{"formula": "Bi3SbO2S4", "sg": "Cm, No. 8", "xc": "SevenNet-0 (machine-learned potential)", "formation enthalpy [eV/atom]": -0.6}
{"formula": "CsAgTeS3", "sg": "P21/c", "case": "(001) surface, 12.2 Å film", "xc": "DFT (r2SCAN)", "theoretical bandgap [eV]": 0.2, "experiment": "bulk CsAgTeS3 (β-KAgTeS3 type): band gap 2.4 eV"}
{"formula": "Ti2Ir(100)", "sg": "I4/mmm, No. 139", "case": "film thickness 6.1 Å", "xc": "DFT (PBEsol)", "work function Φ [eV]": 3.9}
{"formula": "Ta6W5Ru", "sg": "Immm, No. 71", "xc": "DFT (r2SCAN)", "unit cell dimension a [angstrom]": 4.549, "lattice parameter b [angstrom]": 6.429, "unit cell dimension c [angstrom]": 13.62, "calculated density [g/cm^3]": 17.55, "mean distance to the closest neighbouring atom [angstrom]": 2.777, "shortest interatomic distance [angstrom]": 2.773}
{"formula": "LiTlHgTe2(110)", "sg": "C2/m, No. 12", "case": "film thickness 8.6 Å", "xc": "rev-vdW-DF2", "remark": "doubtful: it includes the strain energy of another functional's geometry", "surface energy σ [J/m2]": 0.3}
{"formula": "PtSSe", "sg": "Cm", "case": "sheet, 2 layers", "xc": "HSE06+D3", "mean distance to the closest neighbouring atom [angstrom]": 2.408, "thickness excluding van der Waals radii [angstrom]": 8.222, "average interlayer distance d [angstrom]": 5.398}
{"formula": "Ti5CrC2N4", "sg": "P1", "case": "neutral C vacancy (next to 2 Cr and 4 Ti), 24-atom cell", "xc": "hybrid DFT (HSE06)", "mean density of states in a window of roughly ±0.4 eV centred on EF [states/eV per atom]": 0.276, "spin polarisation near the Fermi level [%]": -7.60, "net spin magnetisation per cell [μ_B]": 4.699, "highest spin magnetic moment among all atomic sites [μ_B]": 2.528}
{"formula": "Bi2Sb2Se3Te3", "sg": "C2/m", "case": "neutral Se interstitial, 30-atom cell, from the pure elements", "xc": "r2SCAN+rVV10", "remark": "doubtful: it includes the strain energy of another functional's geometry", "E_f [eV]": 1.3}
{"formula": "Sr2Zn3Al", "sg": "P-6m2, No. 187", "xc": "PET-MAD-S 1.6 (machine-learned potential)", "cell volume per atom [Å3/atom]": 26}
{"formula": "Ta7Mo", "sg": "R-3m, No. 166", "case": "neutral vacancy on the Ta sublattice (next to 14 Ta), supercell size: 32 atoms, chemical potential limit: Mo-rich", "xc": "hybrid DFT (HSE06)", "remark": "doubtful: it includes the strain energy of another functional's geometry", "E_f [eV]": 3.8}
{"formula": "CsRbAg2HfSe4", "sg": "P2, No. 3", "xc": "DD-r2SCANH", "theoretical largest energy gap near the Fermi level [eV]": 3.430, "theoretical gap between the highest occupied and lowest unoccupied levels [eV]": 3.430}
{"formula": "FrInO2(110)", "sg": "I-42d, No. 122", "case": "film thickness 6.7 Å", "xc": "DFT (r2SCAN)", "theoretical direct gap Eg,dir [eV]": 1.728}